Calculated properties

Formula  Symmetry  System  Functional  Remark  Result
CH3OH* dissociation to CH3O* + H* at the (211) surface of iridium  -  -  rev-vdW-DF2  -  transition-state O–H bond length for the bond being broken 1.39 Å; imaginary frequency of the transition state (magnitude, rigid slab) 1105 cm⁻¹; Q_ads^TS (Bader, net) -0.14 e; ZPE correction to the forward barrier -0.20 eV
attack by H2O2, with retention of its O–O bond, that ruptures the Al–O bond of an Al(OH)2(H2O)-OAl(OH)2(H2O) cluster representing Al2O3 in aqueous medium  -  3 additional explicit H₂O, etchant at 1 mol L⁻¹, path starting with binding of the new group at the metal center  ωB97M-V/C-PCM//B3LYP-D4  this method missed its lab check; the change with temperature is unreliable; the metal has fewer neighbors than in many solids, so may react far more easily than its film; the metal may hold too few waters; ωB97M-V's barriers on metals are below measured ones; forms with a further bridge, which can be much lower, were left out  common logarithm of the transition-state theory (TST) rate per bond per second in 1 molar etchant at 80 °C 2.4
gas-phase reaction Al(iBu)3 → Al(iBu)2 + iBu  -  -  a collision-limit estimate on PBE0-D3(BJ)  not checked against measurements  upper bound on log10(k∞/s⁻¹) at 200 °C -13.3; upper bound on log10(k∞/s⁻¹) at 300 °C -7.1; upper bound on log10(k∞/s⁻¹) at 400 °C -2.9
the aqueous cleavage of the Si-N bond of SiF3-N(SiH3)2 (a cluster model of silicon nitride) by HF2⁻  -  3 further explicit waters, etchant at 1 mol/L, associative path  r²SCAN-D4/SMD//B3LYP-D4  this method missed its lab check  Gibbs free energy of the reactant complex relative to the separated reactants at 25 °C 25.4 kJ/mol; ΔG(INT1, adduct) at 25 °C relative to separated reactants -24.1 kJ/mol; ΔG‡ of TS2 (Si–F bond making with H transfer, 25 °C) measured from the separated reactants -2.1 kJ/mol; Gibbs free energy change from the separated reactants to the second intermediate, an adduct, at 25 °C -19.4 kJ/mol; free energy at 25 °C of the third activated complex (2 hydrogen transfers) with the separated reactants taken as zero -17.9 kJ/mol; G(INT3, adduct) − G(separated reactants) at 25 °C -68.0 kJ/mol
Si(001)-2×1 without spectator adsorbates  -  loss peak (mostly the Si-H stretch of SiH bonded to Ge and two Si) in the infrared difference spectrum (after less before, reacting groups only, field normal to the surface, 20 cm-1 line width) of the step H* + H* → H2(g) (at the two atoms of one dimer (Si-H and Ge-H)), cell area 2.4 nm²  r²SCAN+rVV10  not checked against measurements; this method's intensities are noisy on Si and Ge, and weak ones by twofold or more; the product may have lower forms  per-cell reduction in infrared intensity I_IR, from peak height as a single-line equivalent 15 km/mol
IGZO (InGaZnO4)  P2/m  defect pair of a Si dopant on a Ga site and a vacant O site, ordered-cation cell, O site, neighbours 1 Ga + 3 In, d_avg = 2.15 Å, M = 1 μB (q = +2), M = 0 μB (q = +1), metastable at q = +1  DFT-r2SCAN  one charge is never the lowest (negative U); the pair isn't bound at some charges; from an extrapolated curve; such barriers missed their lab check, and real ones can be far lower  Marcus barrier height for electron trapping at the defect with charge +2 0.11 eV; Marcus barrier for hole capture in charge state +1 0.44 eV
near-interface Ga dangling bond with three N back-bonds at SiO2 on both polar faces of GaN  -  0.7 Å into the GaN from interface 1, the Ga face, (0001), of GaN against SiO2, total charge 0, reaction: Ga• + H2 → Ga-H + H  r²SCAN + transition-state theory with a kT/h prefactor  one path at one site in one model; the released atom ends up bonded, not free; the reactants have a lower arrangement; not checked against measurements  log10(k_f/s⁻¹) with zero-point energy correction at 125 °C 6.2; log10(k_f/s⁻¹) with zero-point energy correction at 400 °C 9.2
amorphous TiO2 with 4.1 OH per nm²  -  reaction C4H10O3P* + H2O → BuPO3H2 + OH* at a full inhibitor layer of butylphosphonic acid (bound by BuPO3H2 + OH* → PC4H10O3* + H2O; 3.4 per nm²), 1.46 nm² cell  r²SCAN+rVV10  an unconfirmed saddle; one patch of a glass that a learned potential made; the saddle covers only an earlier part of the step; the saddle covers only part of the step; the top comes before the co-reactant splits  H–O separation at the saddle point for the bond that forms 2.31 Å; O–Ti separation at the saddle point for the bond that forms 2.82 Å; d_TS(O–H) of the bond cleaved in the reaction 0.96 Å; shorter of the two scissile oxygen–titanium bond distances at the transition state 1.96 Å; longer of the two scissile O–Ti bond lengths in the TS geometry 2.81 Å; lower limit of the transition-state imaginary frequency 62 cm⁻¹
an O vacancy in a stack of monoclinic HfO2(010) between TiN(001) electrodes with 3.7 more O per nm²  -  7.0 Å from the electrode's outer plane at interface 1, in the monoclinic HfO2, at a site bonded to 4 Hf, 9.4×10¹³ per cm²  DFT-HSE06  one site in one model  defect-induced gain in Bader electrons of the electrode 1.15; shortest Hf–Hf interatomic distance across the vacancy 3.64 Å
the reaction CH3C(CH3)N* + O* → CH3C(CH2)N* + OH* on Co(0001)  -  -  harmonic transition-state theory on optB88-vdW//rev-vdW-DF2  the same calculation in rev-vdW-DF2 missed its lab check on barriers  common logarithm of the rate constant of the forward reaction in s⁻¹ per site, at 200 °C and unit coverages 3.0; common logarithm of the rate constant of the forward reaction in s⁻¹ per site, at 300 °C and unit coverages 4.7; common logarithm of the rate constant of the forward reaction in s⁻¹ per site, at 400 °C and unit coverages 5.9; log10 of the reverse rate constant in s⁻¹ at 300 °C, per site at unit coverages 8.2
the gas-phase reaction [SiCl2]2 → 2 SiCl2  -  -  a collision-limit estimate on ωB97M-V//PBE0-D3(BJ)  not checked against measurements  upper bound on log10(k∞/s⁻¹) at 200 °C 9.3; upper bound on log10(k∞/s⁻¹) at 300 °C 10.8; upper bound on log10(k∞/s⁻¹) at 400 °C 11.8
splitting of the Si–Si bond of the SiGe model cluster Si(GeH3)2(OH)-SiH3 in water with OH⁻ as the etching species  -  3 extra explicit H2O, [etchant] = 1 M, associative pathway  ωB97M-V/C-PCM//B3LYP-D4  this method missed its lab check  Gibbs free energy of activation ΔG‡ at 25 °C for the greatest climb from the reactants or any previously reached minimum 47.5 kJ/mol; common logarithm of the transition-state theory (TST) rate per bond per second in 1 molar etchant at 25 °C 4.5
cyclo-C(CH3)CH2CH2CH2CH adsorbed on Pt(111)  -  -  r²SCAN+rVV10//rev-vdW-DF2  the same calculation in rev-vdW-DF2 missed its lab check  adsorbate binding energy (negative = attractive) -1.95 eV; ΔE_form (ref. CH4(g) and H2(g)) 3.99 eV
am-HfO2 with 6.7 F per nm² of surface  -  ligand transfer F* + Al(CH3)3 → CH3* + AlF(CH3)2, which hands CH3 to a top Hf atom (originally bonded to 5 F and 1 O), 1.19 nm² surface cell  r²SCAN+rVV10  one patch of a glass that a learned potential made; the surface is metastable, as it has a lower form  Bader charge of the reacting Hf at the TS 2.75 e; Bader charge of the reacting F at the TS -0.86 e; Bader charge of the reacting Al at the TS 2.48 e; Bader charge of the reacting C at the TS -0.56 e
iron (Fe)  Im-3m  cleavage fracture on a (110) plane decorated with Sn_Fe substitutional defects, 4.55 Sn atoms/nm² (1 per 4 primitive surface cells), charge-neutral supercell, cleaved between atomic layers 1.97 Å apart  DFT-PBEsol  -  unrelaxed separation energy at an opening displacement of 2.2 Å 4.344 J/m^2; unrelaxed cleavage energy at full separation 4.716 J/m^2
vapor-phase C2F5I splitting into neutral CF2I and CF3 fragments  -  parent molecule: pentafluoroiodoethane  r²SCAN-D4//ωB97X-D3(BJ)  not checked against measurements  bond dissociation energy (BDE) at 0 K 3.50 eV
the gas-phase addition MoOCl3 + SiH4 → Mo(SiH3)(OH)Cl3  -  -  r²SCAN-D4//ωB97X-D3(BJ)  not checked against measurements  enthalpy barrier at 298 K with respect to the free reactants on the doublet potential energy surface 139.5 kJ/mol
TiN (100), bare  -  reaction MoOCl4 → MoOCl3* + Cl* at a full inhibitor layer of acetylacetone (enol) (bound by Hacac → C5H7O2* + ½ H2; 3.4 per nm²), 1.78 nm² supercell  rev-vdW-DF2//r²SCAN+rVV10  not checked against measurements; a product has no bond to the surface, and might desorb; its electronic state is in doubt  energy change of reaction from isolated reactants to adsorbed products -1.68 eV
amorphous multicomponent oxide with In, Ga and Zn cations in a mole ratio of 1:3:6  -  Zn atom (bonded to 3 O; to 4 O without the defect; 3.45 Å from the defect) at interstitial H (charge -1; as a hydroxyl; nearest metals Zn at 2.4 Å, Zn at 2.4 Å, In at 2.6 Å, Zn at 2.7 Å and Zn at 2.7 Å)  LAK on r²SCAN geometries  such values missed their lab check; a learned potential made the glass; metals trap two of the electrons, and in HSE06 such forms are almost never as stable as charge +1  C_Q(⁶⁷Zn) 14.5 MHz
V_O in a-In-Ga-O (In:Ga = 1:2)  -  N = 180 atoms, sample 4  DFT-HSE06  a learned potential made the glass; not checked against measurements; the RPA puts such levels lower in energy; corrected for the glass's own relaxation  +2/0 transition level depth below the conduction band edge, from the global-minimum site of each charge state -0.17 eV
wurtzite ZnO  P63mc  S on O's site next to a vacancy of Zn, charge -2, atom: Zn with 3 O at 1.98 to 1.99 Å and 1 S at 2.24 Å, 2.2 Å from the defect  r²SCAN ΔSCF  such values missed their lab check, which had only other elements  Zn 2p BE shift vs. pristine crystal -0.68 eV; initial-state Zn 2p binding-energy shift with respect to the pristine crystal -0.34 eV; final-state contribution to the Zn 2p core-level shift relative to the perfect crystal -0.34 eV
rhodium silicide (RhSi)  P213  freestanding [111]-oriented nanowire, 0.75 nm in diameter,, modeled as a periodic Rh14Si14 cell of 28 atoms  PBEsol + non-self-consistent spin-orbit coupling on rescaled r²SCAN geometries  partly reconstructed from the ideal cut  smeared DOS at E_F (Fermi level inside the gap) 0.133 states/(eV atom)
the reaction Mo(CH2CHCH2)Cp(CO)2* + H* → Mo(CH2CHCH2)(CO)2* + CpH* on Mo(110) precovered with 4.6 H per nm²  -  1.75 nm² cell  harmonic transition-state theory on RPBE//rev-vdW-DF2  a bond is so stretched that an adsorbate may be little more than its pieces; an adsorbed state may be short-lived; the barrier may be far too high, as the path may not begin at the reactant's lowest pose; the barrier may be too low, as DFT didn't follow the whole path; DFT didn't follow the whole path; may be too fast, as any rise to the separated fragments isn't counted  common logarithm of the rate constant of the forward reaction in s⁻¹ per site, at 200 °C and unit coverages -19.6; common logarithm of the rate constant of the forward reaction in s⁻¹ per site, at 300 °C and unit coverages -13.8; common logarithm of the rate constant of the forward reaction in s⁻¹ per site, at 400 °C and unit coverages -9.8
α-cristobalite SiO2(101) terminated by 4.9 non-geminal single silanol groups per nm²  -  reaction O-AlMeCl* + NH3 → O-AlCl(NH2)* + CH4 (co-reactant's ligand exchange; following O-H* + AlMe2Cl → O-AlMeCl* + CH4; the grafted Al is bonded to one O and one OH of the surface), 1.63 nm² surface cell  r²SCAN+rVV10  not checked against measurements  E_ads before reaction (negative = bound) -1.26 eV; energy change on going from the separated reactants to the separated products -0.89 eV; reaction energy from separated reactants to separated products, best site found -1.11 eV; energy of reaction from isolated reactants to adsorbed products, before any product desorbs -1.06 eV; desorption energy of the gas-phase product 0.17 eV
layered hexagonal Al0.67Sc0.33N doped with 8.33 cat% B, held flat  -  epitaxially strained to the (0001) plane of the wurtzite phase at 0% biaxial strain, single Al28Sc16B4N48 SQS  r²SCAN+rVV10  the same calculation in HSE06 missed its lab check  calculated band-gap energy (counting any defect levels) 1.90 eV
c(4×4)β reconstruction of clean GaAs(001)  -  reaction Ga(CH3)3(g) → Ga(CH3)2* + CH3* (dissociative adsorption) at the two atoms of one dimer (bare As and bare As), central dimer of the block, 1.28 nm² surface cell  r²SCAN+rVV10  this method missed its lab check on barriers  activation energy from the adsorbed state 1.33 eV; apparent activation energy (TS relative to the separated reactants) 0.75 eV; barrier for the reverse reaction 1.89 eV; energetic span of the reaction path (largest rise from any state to a later one) 1.33 eV
gaseous AsH  -  name: arsenic monohydride  binary-encounter-Bethe (BEB) theory on Hartree-Fock orbitals with an ωB97M-V threshold  not checked against measurements  total ionization cross section at an incident electron energy of 10 eV 0.136 Å²; total ionization cross section at an incident electron energy of 12 eV 0.661 Å²; total ionization cross section at an incident electron energy of 15 eV 1.64 Å²; total ionization cross section at an incident electron energy of 20 eV 2.84 Å²; total ionization cross section at an incident electron energy of 30 eV 4.18 Å²; total ionization cross section at an incident electron energy of 50 eV 4.82 Å²
SiMe3(OH) adsorbed on Ru(0001), with a full layer of H in fcc hollows  -  adsorbed as the whole molecule, 0.99 per square nanometre  r²SCAN+rVV10  not checked against measurements  electronic adsorption energy ΔE_ads, exothermic negative -0.45 eV
CoI(a) → Co(a) + I(a) dissociation step on the Si-terminated CoSi2(111) facet  -  -  rev-vdW-DF2  this method puts whole depositions too far uphill  reaction energy for separately adsorbed reactants and products -0.05 eV
the (433) twin boundary in β-Sn  -  -  RPBE  the same calculation in r2SCAN missed its lab check; a lower structure may exist; may depend on the cell's size; the boundary is a wide layer; sensitive to the k-points  γ_GB 0.172 J/m^2
the gas-phase dissociative ionization e⁻ + SnEt2Cl → SnEtCl⁺ + C2H5 + 2 e⁻  -  -  PBE0-D3(BJ)//ωB97X-D3(BJ)  not checked against measurements  thermodynamic threshold energy at 0 K 9.24 eV
gaseous SeO2Br2  -  name: dibromodioxoselenium  ωB97M-V without VV10//ωB97X-D3(BJ)  not checked against measurements  orientationally averaged static electronic polarizability 12.3 Å3